Relaxed structures from a DFT study of interstitial Ni in Al7BN8 (Cm)

They can include metastable forms and reference structures, such as a clean host or a free molecule. Learned potentials proposed many of the starting structures, and made any amorphous part.

A periodic cell (Al42B6N48Ni, charge -1, atomic moments summing to 0.4 μB), relaxed in r2SCAN with forces of up to 0.18 eV/Å left:
97
Lattice="9.7657 0 0.0055 4.8829 -9.1373 0.0027 -0.0177 0 -10.5579" pbc="T T T"
N 3.139 -0.004 -10.551
Al 9.881 -9.106 -10.541
Al 4.999 -6.122 -10.544
N 12.905 -6.087 -10.547
Al 7.378 -4.638 -9.792
Al 7.378 -1.454 -9.792
Al 2.554 -4.582 -9.673
N 10.468 -4.592 -9.686
Al 2.555 -1.51 -9.671
N 10.469 -1.5 -9.688
N 5.499 -7.654 -9.631
Al 7.385 -7.667 -9.644
N 10.382 -7.573 -9.628
Al 12.268 -7.563 -9.642
N 5.501 -4.56 -9.644
N 5.501 -1.53 -9.644
N 8.113 -4.934 -8.115
Ni 7.97 -3.045 -8.082
N 8.115 -1.157 -8.115
Al 4.96 -7.605 -7.858
Al 9.843 -7.625 -7.854
Al 4.96 -4.59 -7.855
Al 9.936 -4.633 -7.914
Al 4.961 -1.501 -7.855
Al 9.938 -1.456 -7.915
N 7.937 -7.839 -7.789
N 12.819 -7.392 -7.786
N 3.051 -4.66 -7.805
N 3.053 -1.433 -7.803
N 5.757 -9.114 -7.003
Al 12.291 -9.035 -7.014
Al 7.408 -6.195 -7.017
N 5.565 -6.089 -6.993
N 10.64 -6.113 -7.002
B 12.25 -6.088 -6.992
Al 2.484 -3.047 -6.968
N 10.387 -3.045 -6.995
B 2.485 -0.006 -6.996
N 5.565 -0.003 -6.992
N 5.576 -3.045 -6.859
B 7.026 -3.045 -6.555
N 12.767 -6.076 -5.393
N 3.002 -0.018 -5.398
Al 5.008 -9.135 -5.27
N 12.892 -9.132 -5.269
Al 4.89 -6.09 -5.274
N 8.009 -6.097 -5.272
Al 9.891 -6.093 -5.269
N 7.768 -3.045 -5.281
Al 4.891 -0.003 -5.273
N 3.065 -3.046 -5.22
Al 9.721 -3.046 -5.248
Al 4.897 -3.047 -5.117
N 5.5 -7.593 -4.369
Al 7.38 -7.606 -4.378
N 10.382 -7.634 -4.367
Al 12.262 -7.624 -4.375
N 10.363 -4.559 -4.371
N 10.362 -1.532 -4.372
Al 2.468 -4.551 -4.343
N 5.486 -4.606 -4.327
Al 7.368 -4.649 -4.284
Al 2.466 -1.542 -4.343
N 5.484 -1.487 -4.327
Al 7.367 -1.443 -4.284
Al 4.942 -7.653 -2.59
N 12.797 -7.677 -2.553
N 7.916 -7.554 -2.556
Al 9.826 -7.576 -2.588
Al 9.772 -4.497 -2.594
Al 9.772 -1.594 -2.594
N 7.868 -4.855 -2.481
Al 4.984 -4.579 -2.544
N 3.074 -4.433 -2.521
N 3.071 -1.66 -2.521
Al 4.983 -1.513 -2.543
N 7.869 -1.238 -2.479
Al 7.498 -3.046 -1.815
N 0.652 -0.043 -1.753
N 10.57 -9.086 -1.729
B 12.225 -9.053 -1.733
B 7.342 -6.177 -1.736
N 5.689 -6.142 -1.731
Al 12.26 -6.059 -1.712
N 10.418 -6.048 -1.748
B 2.513 -3.047 -1.727
N 5.621 -3.046 -1.728
N 10.686 -3.046 -1.727
Al 2.494 -0.033 -1.716
N 12.759 -9.055 -0.202
N 7.877 -6.176 -0.204
N 3.077 -3.046 -0.132
Al 9.785 -6.079 -0.019
Al 4.952 -3.046 -0.014
N 8.085 -3.046 -0.021
Al 9.977 -3.046 0
Al 0.019 -0.012 -0.023

A periodic cell (Al42B6N48Ni, charge +1, atomic moments summing to 0.9 μB), relaxed in r2SCAN with forces of up to 0.19 eV/Å left:
97
Lattice="9.7657 0 0.0055 4.8829 -9.1373 0.0027 -0.0177 0 -10.5579" pbc="T T T"
N 3.161 -0.012 -10.551
Al 9.903 -9.13 -10.531
Al 5.021 -6.119 -10.534
N 12.927 -6.101 -10.545
Al 4.904 -3.056 -10.542
N 8.027 -3.056 -10.484
Al 9.934 -3.056 -10.547
Al 7.383 -4.671 -9.753
Al 7.382 -1.442 -9.753
Al 2.547 -4.599 -9.689
N 10.46 -4.613 -9.704
Al 2.547 -1.515 -9.69
N 10.46 -1.499 -9.704
N 5.51 -7.656 -9.621
Al 7.395 -7.682 -9.638
N 10.393 -7.592 -9.618
Al 12.278 -7.568 -9.635
N 5.509 -4.558 -9.611
N 5.509 -1.553 -9.611
N 8.125 -4.929 -8.071
N 8.127 -1.182 -8.071
Al 9.982 -4.732 -7.939
Ni 8.162 -3.055 -7.876
Al 9.984 -1.378 -7.939
N 7.941 -7.843 -7.78
Al 9.845 -7.657 -7.846
Al 4.962 -7.592 -7.85
N 12.823 -7.408 -7.777
N 3.02 -4.666 -7.807
Al 4.934 -4.609 -7.842
N 3.022 -1.452 -7.809
Al 4.934 -1.503 -7.842
N 10.268 -3.056 -7.062
N 5.762 -9.093 -6.982
B 7.361 -9.126 -6.972
Al 12.285 -9.038 -6.991
Al 7.402 -6.212 -6.995
N 10.643 -6.153 -6.98
N 5.562 -6.086 -6.977
B 12.244 -6.121 -6.972
Al 2.438 -3.057 -6.997
N 5.562 -0.026 -6.977
N 5.622 -3.055 -6.857
B 7.009 -3.056 -6.436
N 12.758 -6.09 -5.387
N 2.992 -0.024 -5.393
Al 4.88 -6.103 -5.263
N 8 -6.1 -5.253
Al 9.88 -6.11 -5.253
N 3.033 -3.056 -5.252
Al 9.728 -3.055 -5.265
Al 0.114 -0.002 -5.258
Al 4.881 -0.01 -5.262
N 8 -0.013 -5.252
N 7.773 -3.057 -5.199
Al 4.87 -3.056 -5.112
N 5.501 -7.6 -4.36
Al 7.38 -7.613 -4.369
N 10.384 -7.648 -4.358
Al 12.262 -7.637 -4.366
Al 2.459 -4.563 -4.354
N 10.345 -4.553 -4.368
N 10.345 -1.558 -4.368
Al 2.458 -1.55 -4.355
Al 7.334 -4.683 -4.263
N 5.462 -4.611 -4.315
N 5.462 -1.501 -4.314
Al 7.334 -1.429 -4.263
Al 4.959 -7.632 -2.586
Al 9.843 -7.617 -2.584
Al 9.844 -4.595 -2.573
Al 9.845 -1.517 -2.573
N 12.81 -7.739 -2.542
N 7.929 -7.514 -2.545
N 7.931 -4.72 -2.482
Al 4.944 -4.577 -2.535
N 3.034 -4.448 -2.524
N 3.033 -1.666 -2.525
Al 4.944 -1.534 -2.535
N 7.932 -1.395 -2.482
N 10.597 -3.056 -1.752
N 10.601 -9.135 -1.728
B 12.242 -9.102 -1.719
N 5.718 -6.112 -1.731
B 7.36 -6.15 -1.722
N 10.445 -6.11 -1.732
Al 12.28 -6.105 -1.704
B 2.468 -3.058 -1.732
N 5.565 -3.055 -1.699
Al 7.405 -3.057 -1.686
N 0.678 -0.001 -1.737
Al 2.514 -0.009 -1.71
N 12.771 -9.08 -0.193
N 7.889 -6.171 -0.196
N 3.038 -3.058 -0.15
Al 4.911 -9.136 -0.02
Al 9.794 -6.113 -0.018

A periodic cell (Al42B6N48Ni, charge +3, atomic moments summing to 0.9 μB), relaxed in r2SCAN with forces of up to 0.38 eV/Å left:
97
Lattice="9.7657 0 0.0055 4.8829 -9.1373 0.0027 -0.0177 0 -10.5579" pbc="T T T"
Al 9.891 -9.123 -10.541
Al 5.007 -6.125 -10.544
Al 4.882 -3.056 -10.549
Al 9.948 -3.056 -10.549
N 8.019 -3.055 -10.407
Al 7.34 -4.686 -9.769
Al 7.34 -1.424 -9.77
Al 2.54 -4.602 -9.712
N 10.443 -4.621 -9.701
Al 2.542 -1.513 -9.712
N 10.445 -1.491 -9.702
N 5.512 -7.654 -9.621
Al 7.392 -7.694 -9.648
N 10.393 -7.595 -9.617
Al 12.274 -7.558 -9.646
N 5.489 -4.56 -9.614
N 5.489 -1.551 -9.615
N 8.125 -4.852 -8.04
Ni 8.297 -3.053 -7.981
N 8.132 -1.256 -8.042
Al 9.855 -7.677 -7.852
Al 4.974 -7.573 -7.856
Al 10.062 -4.77 -7.933
Al 4.906 -4.624 -7.863
Al 4.906 -1.488 -7.863
Al 10.068 -1.34 -7.934
N 7.95 -7.826 -7.784
N 12.834 -7.427 -7.784
N 2.983 -4.676 -7.81
N 2.988 -1.446 -7.813
N 10.177 -3.057 -7.082
N 5.763 -9.062 -6.967
B 7.365 -9.1 -6.953
Al 12.293 -9.029 -6.964
Al 7.41 -6.223 -6.968
N 10.644 -6.185 -6.965
N 5.574 -6.064 -6.984
B 12.246 -6.145 -6.951
Al 2.455 -3.057 -7.008
N 5.574 -0.047 -6.984
N 5.652 -3.055 -6.901
B 6.97 -3.058 -6.405
N 12.762 -6.098 -5.392
N 2.998 -0.016 -5.399
Al 4.887 -6.101 -5.261
N 3.024 -3.056 -5.27
Al 4.888 -0.011 -5.26
Al 5.002 -9.126 -5.238
N 8.008 -6.091 -5.244
Al 9.883 -6.123 -5.236
N 7.778 -3.057 -5.245
Al 9.727 -3.056 -5.24
N 8.008 -0.021 -5.244
Al 4.859 -3.056 -5.102
N 10.388 -7.658 -4.353
N 5.506 -7.59 -4.356
Al 7.382 -7.608 -4.357
Al 12.264 -7.642 -4.354
Al 2.456 -4.568 -4.356
N 10.343 -4.554 -4.373
N 10.343 -1.557 -4.375
Al 2.457 -1.544 -4.356
N 5.466 -4.602 -4.32
N 5.466 -1.51 -4.321
Al 7.331 -4.694 -4.246
Al 7.331 -1.42 -4.246
Al 4.964 -7.629 -2.583
Al 9.847 -7.619 -2.58
Al 9.849 -4.596 -2.57
Al 9.852 -1.517 -2.571
N 12.814 -7.749 -2.535
N 7.932 -7.504 -2.536
N 7.934 -4.707 -2.463
Al 4.942 -4.574 -2.533
N 3.033 -4.446 -2.533
N 3.032 -1.668 -2.534
Al 4.942 -1.537 -2.533
N 7.938 -1.409 -2.464
N 10.591 -3.056 -1.752
B 12.238 -9.095 -1.718
B 7.354 -6.154 -1.72
N 5.722 -6.107 -1.73
N 10.446 -6.11 -1.736
Al 12.279 -6.107 -1.714
B 2.468 -3.057 -1.744
N 5.565 -3.055 -1.69
Al 7.396 -3.057 -1.674
N 0.679 -0.001 -1.741
Al 2.512 -0.008 -1.718
N 5.722 -0.003 -1.73
N 12.775 -9.079 -0.177
N 7.891 -6.171 -0.177
N 3.019 -3.058 -0.155
Al 4.914 -9.123 -0.033
Al 9.795 -6.126 -0.03
N 12.938 -6.1 0.005
N 3.173 -0.015 0

A periodic cell (Al42B6N48Ni, charge +3, atomic moments summing to 2.5 μB), relaxed in r2SCAN with forces of up to 0.27 eV/Å left:
97
Lattice="9.7657 0 0.0055 4.8829 -9.1373 0.0027 -0.0177 0 -10.5579" pbc="T T T"
Al 9.926 -3.057 -10.551
N 3.156 -0.013 -10.553
Al 9.897 -9.129 -10.53
Al 5.015 -6.121 -10.535
N 12.923 -6.1 -10.548
Al 4.891 -3.057 -10.543
N 8.016 -3.056 -10.48
Al 7.359 -4.661 -9.77
Al 7.357 -1.455 -9.764
Al 2.544 -4.601 -9.695
N 10.443 -4.616 -9.696
Al 2.544 -1.512 -9.695
N 10.444 -1.501 -9.694
N 5.513 -7.654 -9.623
Al 7.396 -7.686 -9.641
N 10.398 -7.596 -9.621
Al 12.279 -7.565 -9.639
N 5.498 -4.558 -9.614
N 5.497 -1.555 -9.615
N 8.114 -4.858 -8.035
N 8.119 -1.259 -8.029
Al 9.855 -7.669 -7.852
Al 4.974 -7.583 -7.854
Al 10.06 -4.735 -7.918
Al 4.92 -4.615 -7.853
Ni 8.254 -3.058 -7.918
Al 4.92 -1.494 -7.854
Al 10.06 -1.374 -7.915
N 7.952 -7.832 -7.786
N 12.833 -7.418 -7.783
N 3.002 -4.672 -7.806
N 3.005 -1.445 -7.808
N 10.273 -3.056 -7.058
N 5.764 -9.071 -6.972
B 7.371 -9.11 -6.963
Al 12.292 -9.026 -6.982
Al 7.412 -6.226 -6.983
N 10.645 -6.175 -6.973
N 5.574 -6.073 -6.985
B 12.258 -6.131 -6.963
Al 2.454 -3.055 -6.992
N 5.574 -0.037 -6.985
N 5.621 -3.054 -6.876
B 6.964 -3.055 -6.421
N 12.759 -6.094 -5.394
N 2.995 -0.019 -5.398
Al 4.997 -9.135 -5.251
Al 4.89 -6.099 -5.266
N 8.004 -6.099 -5.253
N 3.029 -3.055 -5.253
Al 9.738 -3.055 -5.259
Al 4.888 -0.011 -5.267
N 8.004 -0.015 -5.255
Al 9.88 -6.116 -5.248
N 7.773 -3.057 -5.245
Al 4.859 -3.055 -5.107
N 10.382 -7.653 -4.356
N 5.496 -7.596 -4.357
Al 7.379 -7.61 -4.367
Al 12.261 -7.641 -4.365
Al 2.454 -4.562 -4.358
N 10.339 -4.556 -4.37
N 10.337 -1.557 -4.369
Al 2.452 -1.546 -4.36
Al 7.331 -4.689 -4.268
N 5.46 -4.605 -4.318
N 5.461 -1.506 -4.317
Al 7.331 -1.423 -4.267
Al 4.966 -7.627 -2.582
Al 9.844 -7.621 -2.583
Al 9.845 -4.593 -2.574
Al 9.843 -1.519 -2.574
N 12.805 -7.747 -2.536
N 7.923 -7.508 -2.541
N 7.923 -4.718 -2.483
Al 4.941 -4.578 -2.537
N 3.026 -4.447 -2.529
N 3.024 -1.667 -2.53
Al 4.942 -1.533 -2.536
N 7.924 -1.398 -2.483
N 10.593 -3.056 -1.752
B 12.242 -9.101 -1.715
N 5.721 -6.108 -1.729
B 7.36 -6.146 -1.723
N 10.439 -6.112 -1.734
Al 12.28 -6.099 -1.703
B 2.468 -3.055 -1.739
N 5.556 -3.057 -1.699
Al 7.399 -3.055 -1.688
N 0.671 -0.004 -1.737
Al 2.513 -0.007 -1.708
N 5.72 -0.001 -1.728
N 12.775 -9.088 -0.177
N 7.889 -6.165 -0.181
N 3.019 -3.057 -0.154
Al 4.915 -9.132 -0.015
Al 9.795 -6.122 -0.016

A periodic cell (Al42B6N48Ni, charge +4), relaxed in r2SCAN with forces of up to 0.16 eV/Å left:
97
Lattice="9.7657 0 0.0055 4.8829 -9.1373 0.0027 -0.0177 0 -10.5579" pbc="T T T"
Al 9.896 -9.126 -10.534
Al 5.041 -6.088 -10.533
N 12.928 -6.055 -10.526
N 7.972 -3.045 -10.526
N 3.142 -0.011 -10.537
Al 2.435 -4.519 -9.863
Al 7.486 -1.442 -9.783
Al 7.566 -4.651 -9.732
N 10.292 -4.621 -9.668
Al 2.4 -1.469 -9.712
N 10.281 -1.487 -9.654
Al 7.348 -7.67 -9.639
N 5.466 -7.623 -9.607
N 10.366 -7.602 -9.599
Al 12.24 -7.535 -9.615
N 5.538 -1.609 -9.55
N 5.542 -4.445 -9.536
Ni 6.461 -3.055 -8.452
N 2.787 -4.402 -8.05
Al 4.581 -4.679 -7.866
Al 10.641 -4.649 -7.856
Al 9.924 -1.533 -7.858
Al 4.686 -1.365 -7.86
N 7.849 -7.673 -7.798
Al 4.91 -7.624 -7.834
Al 9.753 -7.632 -7.844
N 7.852 -1.766 -7.755
N 2.85 -1.251 -7.846
N 12.75 -7.568 -7.728
N 7.701 -4.313 -7.743
N 5.102 -3.031 -7.112
N 5.628 -9.119 -6.988
B 7.254 -9.077 -6.993
N 5.408 -6.064 -7.012
Al 7.255 -6.065 -6.965
N 10.382 -3.061 -6.967
Al 2.515 -2.89 -6.995
N 5.473 -0.01 -6.989
N 10.626 -6.24 -6.922
B 7.939 -3.092 -6.863
Al 7.297 -0.085 -6.929
B 12.098 -6.565 -6.732
N 7.826 -9.136 -5.42
N 12.718 -6.192 -5.386
N 7.928 -3.068 -5.377
Al 4.858 -6.122 -5.258
N 7.972 -6.089 -5.282
N 3.085 -3.057 -5.269
Al 4.84 -0.014 -5.255
Al 9.831 -6.126 -5.209
Al 4.964 -3.058 -5.224
Al 9.846 -3.069 -5.204
Al 0.091 -0.005 -5.23
N 7.983 -0.042 -5.243
Al 7.352 -7.593 -4.371
Al 2.474 -4.581 -4.375
N 5.483 -4.601 -4.378
Al 2.472 -1.534 -4.364
N 5.499 -1.524 -4.371
N 10.349 -7.671 -4.331
Al 12.224 -7.72 -4.299
N 5.477 -7.596 -4.348
Al 7.365 -4.63 -4.347
N 10.377 -4.592 -4.345
Al 7.375 -1.509 -4.332
N 10.369 -1.544 -4.338
Al 4.959 -7.628 -2.571
Al 9.822 -7.614 -2.562
Al 4.941 -4.563 -2.594
Al 9.846 -4.598 -2.566
N 3.033 -1.643 -2.553
Al 4.946 -1.538 -2.593
Al 9.836 -1.504 -2.563
N 12.803 -7.768 -2.503
N 7.909 -7.479 -2.533
N 7.922 -4.706 -2.515
N 3.034 -4.454 -2.549
N 7.916 -1.401 -2.494
B 7.337 -6.118 -1.759
B 2.448 -3.01 -1.782
N 5.556 -9.132 -1.708
Al 7.393 -9.133 -1.72
B 12.217 -9.121 -1.738
N 5.712 -6.076 -1.727
N 10.444 -6.112 -1.707
Al 12.284 -6.109 -1.719
N 5.534 -3.052 -1.725
Al 7.365 -3.061 -1.729
N 10.577 -3.047 -1.747
N 5.708 -0.02 -1.72
N 7.874 -6.163 -0.151
N 2.957 -2.982 -0.213
N 12.758 -9.054 -0.127
Al 4.833 -3.026 -0.06
Al 4.884 -9.083 -0.021
Al 9.77 -6.152 -0.019
Al 9.881 -3.047 -0.003

A periodic cell (Al42B6N48Ni, charge +3, atomic moments summing to 1 μB), relaxed in r2SCAN with forces of up to 0.19 eV/Å left:
97
Lattice="9.7657 0 0.0055 4.8829 -9.1373 0.0027 -0.0177 0 -10.5579" pbc="T T T"
Al 4.994 -0.027 -10.552
N 12.893 -6.11 -10.541
N 7.985 -3.082 -10.469
Al 9.863 -3.069 -10.519
Al 7.364 -7.725 -9.698
Al 12.253 -7.595 -9.663
Al 2.459 -4.629 -9.681
N 5.48 -4.564 -9.657
Al 7.354 -4.631 -9.678
Al 2.456 -1.536 -9.67
N 5.488 -7.655 -9.642
N 10.375 -7.62 -9.645
N 10.348 -4.631 -9.645
N 5.465 -1.575 -9.635
Al 7.336 -1.565 -9.646
N 10.341 -1.516 -9.626
Al 4.865 -4.593 -7.95
N 7.954 -7.992 -7.865
Al 9.871 -7.68 -7.886
Al 4.953 -7.634 -7.887
N 7.969 -4.911 -7.897
Al 9.851 -4.642 -7.868
Al 4.871 -1.466 -7.901
Al 9.837 -1.546 -7.856
N 12.824 -7.459 -7.788
N 3.008 -4.716 -7.806
N 7.886 -1.576 -7.762
N 2.988 -1.48 -7.801
Al 7.468 -6.498 -7.054
N 10.599 -6.144 -7.013
B 12.214 -6.114 -7.001
N 5.604 -6.038 -6.978
Al 2.445 -3.095 -6.989
N 10.364 -3.094 -7.014
N 5.709 -2.958 -6.98
B 2.448 -0.114 -7.027
N 0.806 -0.012 -7.015
N 5.541 -0.027 -6.983
Al 12.253 -9.043 -6.944
B 7.2 -2.497 -6.829
Ni 6.803 -4.53 -6.314
N 7.824 -2.992 -5.475
N 12.727 -6.1 -5.394
N 2.961 -0.036 -5.407
Al 4.831 -6.139 -5.255
N 7.984 -6.11 -5.292
Al 9.91 -6.117 -5.267
N 3.081 -3.077 -5.258
Al 9.769 -3.046 -5.292
Al 0.106 -0.018 -5.255
Al 4.858 -0.004 -5.27
Al 4.911 -2.988 -5.2
N 7.995 -0.008 -5.231
N 5.599 -4.583 -4.468
N 5.482 -7.604 -4.361
N 10.355 -7.648 -4.355
Al 2.441 -4.562 -4.36
N 10.3 -4.555 -4.356
Al 2.458 -1.578 -4.357
N 10.343 -1.566 -4.356
Al 12.238 -7.652 -4.334
Al 7.353 -7.641 -4.344
N 5.472 -1.491 -4.33
Al 7.333 -1.435 -4.271
Al 7.48 -4.701 -4.148
Al 4.938 -7.657 -2.574
Al 9.835 -7.623 -2.57
Al 4.956 -4.578 -2.581
N 3.052 -4.488 -2.564
Al 4.93 -1.544 -2.55
Al 9.83 -1.537 -2.562
N 12.794 -7.777 -2.51
N 7.915 -7.512 -2.528
Al 9.873 -4.593 -2.533
N 3.02 -1.685 -2.529
N 7.918 -1.43 -2.484
N 7.959 -4.716 -2.413
N 5.713 -6.109 -1.766
B 7.342 -6.155 -1.688
N 10.44 -6.119 -1.715
Al 12.276 -6.125 -1.707
N 5.543 -3.072 -1.731
N 10.593 -3.059 -1.719
B 2.445 -3.037 -1.711
N 0.656 -0.021 -1.721
Al 2.491 -0.036 -1.715
N 5.706 -0.018 -1.737
B 7.328 -0.01 -1.698
Al 7.382 -3.054 -1.646
N 7.859 -6.168 -0.143
N 2.972 -3.078 -0.139
N 7.857 -0.024 -0.107
Al 5.01 -6.119 -0.006
Al 9.765 -6.132 -0.01
Al 4.867 -3.065 -0.018
N 3.14 -0.064 -0.005
Al 9.753 -0.026 -0.004

A periodic cell (Al42B6N48Ni, charge +2, atomic moments summing to 1.8 μB), relaxed in r2SCAN with forces of up to 0.24 eV/Å left:
97
Lattice="9.7657 0 0.0055 4.8829 -9.1373 0.0027 -0.0177 0 -10.5579" pbc="T T T"
Al 9.734 -0.025 -10.55
N 12.845 -6.108 -10.549
Al 4.917 -6.045 -10.477
Al 9.878 -3.053 -10.543
N 7.998 -3.028 -10.524
N 5.536 -7.624 -9.69
N 10.318 -7.59 -9.654
Al 2.466 -4.606 -9.655
N 10.354 -4.601 -9.65
Al 2.478 -1.526 -9.659
N 5.472 -1.54 -9.658
N 10.373 -1.503 -9.654
Al 12.215 -7.597 -9.648
N 5.475 -4.526 -9.624
Al 7.344 -4.463 -9.568
Al 7.358 -1.538 -9.635
Al 7.415 -7.701 -9.472
Al 4.943 -7.616 -7.869
Al 9.836 -4.571 -7.86
Al 9.827 -1.552 -7.869
Al 4.951 -1.524 -7.874
Al 9.863 -7.634 -7.844
N 12.8 -7.511 -7.832
N 3.023 -4.722 -7.826
Al 4.932 -4.584 -7.848
N 7.92 -4.458 -7.774
N 7.914 -1.672 -7.806
N 3.033 -1.417 -7.842
N 7.95 -7.747 -7.736
N 0.824 -0.012 -7.056
N 5.543 -6.106 -7.016
N 10.588 -6.098 -7.024
B 12.213 -6.095 -7.01
Al 2.493 -3.073 -7.017
N 5.705 -3.057 -7.031
B 7.331 -3.054 -6.994
N 10.422 -3.056 -7.009
B 2.458 -0.06 -7.001
N 5.553 -0.02 -7.02
Al 7.388 -0.021 -6.999
Al 7.382 -6.094 -6.944
N 2.981 -0.075 -5.478
N 12.752 -6.112 -5.429
N 7.859 -3.066 -5.398
Al 4.878 -6.106 -5.302
Al 9.893 -6.116 -5.263
N 3.143 -3.104 -5.304
Al 5.014 -3.064 -5.285
Al 9.758 -3.063 -5.295
Al 0.138 -0.026 -5.297
Al 4.885 -0.028 -5.31
N 8.038 -0.019 -5.28
N 8.011 -6.128 -5.212
Al 7.392 -7.694 -4.424
N 10.407 -7.668 -4.407
Al 12.265 -7.665 -4.417
N 5.507 -7.606 -4.388
Al 2.476 -4.578 -4.408
N 5.488 -4.611 -4.364
Al 7.361 -4.614 -4.378
N 10.358 -4.56 -4.365
Al 2.507 -1.62 -4.439
N 10.396 -1.563 -4.373
N 5.506 -1.519 -4.382
Al 7.386 -1.498 -4.398
N 8.043 -8.014 -2.721
Al 4.897 -7.661 -2.673
Al 9.868 -7.71 -2.642
Al 9.855 -4.6 -2.589
Al 4.892 -4.516 -2.626
N 3.081 -1.907 -2.601
Al 4.995 -1.574 -2.62
Al 9.848 -1.534 -2.614
N 12.8 -7.76 -2.541
N 7.906 -4.614 -2.488
N 3.005 -4.53 -2.541
N 7.951 -1.372 -2.536
N 10.374 -6.155 -1.756
B 2.463 -3.155 -1.77
Al 2.588 -0.386 -1.827
N 5.749 -0.049 -1.751
N 5.608 -9.119 -1.724
Al 12.226 -6.147 -1.723
N 5.729 -5.993 -1.697
N 5.555 -3.066 -1.72
N 10.584 -3.066 -1.749
Al 7.383 -2.941 -1.682
B 7.351 -0.023 -1.733
B 7.227 -5.529 -1.532
Ni 6.904 -7.516 -1.146
N 12.756 -9.134 -0.127
N 7.851 -5.991 -0.149
N 2.982 -3.069 -0.15
N 7.989 -9.119 -0.047
Al 9.784 -6.083 -0.025
Al 4.875 -3.04 -0.007
Al 5.03 -0.004 -0.015

A periodic cell (Al42B6N48Ni, charge -1, atomic moments summing to 0.5 μB), relaxed in r2SCAN with forces of up to 0.19 eV/Å left:
97
Lattice="9.7657 0 0.0055 4.8829 -9.1373 0.0027 -0.0177 0 -10.5579" pbc="T T T"
N 8.053 -3.031 -10.551
N 3.146 -0.02 -10.552
Al 9.817 -6.098 -10.514
N 7.989 -6.093 -10.239
Al 12.303 -7.596 -9.658
Al 2.558 -4.608 -9.662
N 5.507 -4.564 -9.66
N 5.531 -1.561 -9.664
Al 2.525 -1.52 -9.66
Al 7.41 -1.534 -9.658
N 10.413 -1.514 -9.654
N 5.521 -7.675 -9.65
Al 7.405 -7.688 -9.593
N 10.438 -7.627 -9.642
N 10.462 -4.584 -9.637
Al 7.388 -4.501 -9.558
Al 9.862 -7.655 -7.878
Al 4.988 -7.63 -7.874
Al 4.978 -4.6 -7.875
Al 9.878 -4.567 -7.877
Al 9.865 -1.559 -7.881
Al 4.982 -1.536 -7.885
N 7.945 -7.806 -7.767
N 12.839 -7.505 -7.811
N 3.075 -4.721 -7.81
N 7.955 -4.403 -7.767
N 7.954 -1.639 -7.837
N 3.069 -1.434 -7.827
N 5.586 -6.112 -7.023
Al 7.429 -6.098 -7.014
N 10.617 -6.118 -7.047
B 12.255 -6.118 -7.023
Al 2.527 -3.071 -7
N 5.725 -3.061 -7.049
B 7.383 -3.061 -6.996
N 10.454 -3.06 -7.002
N 0.845 -0.032 -7.042
B 2.489 -0.034 -7.007
N 5.567 -0.026 -7.014
Al 7.407 -0.02 -7.008
N 7.869 -3.047 -5.478
N 12.79 -6.131 -5.436
N 2.992 -0.049 -5.436
Al 4.913 -6.129 -5.306
N 8.067 -6.109 -5.292
Al 9.937 -6.114 -5.286
N 3.179 -3.062 -5.284
Al 5.052 -3.062 -5.288
Al 9.766 -3.1 -5.284
Al 0.132 -0.059 -5.301
Al 4.892 -0.03 -5.302
N 8.027 -0.028 -5.283
N 5.486 -7.652 -4.413
N 10.39 -7.667 -4.386
Al 12.263 -7.67 -4.405
Al 7.37 -7.616 -4.45
Al 2.575 -4.571 -4.412
N 5.514 -4.617 -4.394
Al 7.41 -4.614 -4.371
N 10.493 -4.588 -4.423
Al 2.506 -1.592 -4.384
N 10.384 -1.594 -4.37
N 5.523 -1.52 -4.378
Al 7.405 -1.527 -4.385
N 8.235 -4.001 -2.859
Al 4.875 -7.755 -2.653
N 7.903 -7.726 -2.644
N 12.767 -7.743 -2.56
Al 9.83 -7.622 -2.608
Al 4.993 -4.603 -2.613
Al 9.984 -4.514 -2.639
Al 9.819 -1.588 -2.597
Al 4.966 -1.547 -2.609
N 3.079 -4.472 -2.546
N 3.072 -1.709 -2.542
N 7.907 -1.252 -2.526
B 7.074 -6.444 -2.325
B 12.225 -9.104 -1.776
N 5.603 -6.252 -1.835
N 5.702 -0.004 -1.761
N 10.441 -6.109 -1.74
Al 12.298 -6.106 -1.721
N 5.565 -3.063 -1.747
B 2.518 -3.049 -1.735
N 10.704 -3.041 -1.728
Al 7.392 -2.856 -1.736
N 0.659 -0.069 -1.749
Al 2.496 -0.112 -1.715
Ni 7.946 -5.135 -1.333
N 12.786 -9.131 -0.132
N 3.056 -3.058 -0.13
Al 5.081 -6.138 -0.016
N 12.953 -6.105 0.004
Al 4.932 -3.061 -0.021
Al 9.961 -3.07 0.003
Al 0.03 -0.025 -0.025
Al 5.046 -0.009 -0.002
